Computed values

In1 Te5 (space group Cm, monoclinic) / r2SCAN+rVV10 / enthalpy of formation: -0.1 eV/atom
chalcopyrite MgSnP2 / the study of doping limits (r2SCAN+rVV10, against HSE06's band edges) / p-type Fermi-level pinning energy above the valence-band maximum: 0.65 eV / upper limit of the Fermi level under n-type doping, measured down from the CBM: 0.244 eV
In5 Na1 Te8 (space group P-42m, tetragonal) / r2SCAN+rVV10 / cell volume per atom: 37 Å³ per atom
(001) C4 Mo1 Ta4 surface (space group I4/m, tetragonal) / r2SCAN (remark: on (001), with the saddle 1.36 eV below the gas) / dissociative adsorption barrier of gas-phase CO (r2SCAN): 0.00 eV